1. precursor complex in the gas-phase ligand metathesis of RhHCl2 with SiH4 giving RhH2Cl and SiH3Cl, in the S = 1 spin state: ωB97X-D3(BJ) distance between the Si and Cl atoms that become bonded in the reaction 3.55 Å, Si-Cl Mayer bond order (bond formed by the reaction) 0.00
2. transition state of the gas-phase ligand metathesis of WHCl4 with SiH4 yielding WH2Cl3 and SiH3Cl, reaction path with spin multiplicity 2: ωB97X-V distance between the Si and Cl atoms of the bond being made 2.40 Å, Mayer bond order of the forming Si-Cl bond 0.58
3. the gas-phase ligand exchange RuCl2(CO)3 + SiH3N(CH3)2 → Ru(N(CH3)2)Cl(CO)3 + SiH3Cl: ωB97X-D3(BJ) r(Si–Cl) for the bond formed in the second product 2.05 Å, Mayer bond order (MBO) of the newly formed Si–Cl bond in the second product 1.13, net charge on Si in the second product from Hirshfeld population analysis 0.34 e
4. reactant complex of the gas-phase ligand exchange RhCl3 + Si(CH3)3(N(CH3)2) → Rh(N(CH3)2)Cl2 + SiCl(CH3)3, multiplicity: singlet: ωB97X-D3(BJ) distance between the Si and Cl atoms that become bonded in the reaction 3.57 Å, Si-Cl Mayer bond order (bond formed by the reaction) 0.03
5. oxidative addition of SiH2Cl2 to Ir(hfac)(CO) in the gas phase, giving Ir(SiH2Cl)(hfac)Cl(CO), hfac: hexafluoroacetylacetonate: ωB97X-D3(BJ) Si–Cl distance in the product (broken bond) 2.99 Å, BO_Mayer(Si–Cl) of the broken bond in the product 0.15, interatomic distance R(Ir-Si) of the newly created bond in the product 2.30 Å, Ir-Si Mayer BO (bond formed, product) 0.99, interatomic distance R(Ir-Cl) of the newly created bond in the product 2.30 Å, Ir-Cl Mayer BO (bond formed, product) 0.85
6. precursor complex in the gas-phase ligand metathesis of TaH3Cl2 with SiH4 giving TaH4Cl and SiH3Cl, multiplicity: singlet: ωB97X-D3(BJ) distance between the Si and Cl atoms that become bonded in the reaction 3.84 Å, Si-Cl Mayer bond order (bond formed by the reaction) 0.00
7. gaseous SiCl3(hmds), name: (bis(trimethylsilyl)amino)trichlorosilane: ωB97X-D3(BJ) distance from the silicon centre to a ligand chlorine atom 2.040 Å, distance from the silicon centre to a ligand nitrogen atom 1.682 Å, smallest Cl-Si-Cl angle (at the central atom) 105 degrees, largest Cl-Si-Cl angle (at the central atom) 107 degrees, smallest Cl-Si-N angle (at the central atom) 112 degrees, largest Cl-Si-N angle (at the central atom) 114 degrees
8. the transition state of the gas-phase protolysis SiCl(CH3)3 + CH3CH2OH → Si(CH3)3(OCH2CH3) + HCl, singlet path: ωB97X-D3(BJ) length of the Si-Cl bond being cleaved 2.38 Å, order of the breaking silicon-chlorine bond from Mayer analysis 0.71, length of the H-O bond being cleaved 0.98 Å, order of the breaking hydrogen-oxygen bond from Mayer analysis 0.86, distance between the Si and O atoms of the bond being made 2.06 Å, Mayer bond order of the forming Si-O bond 0.48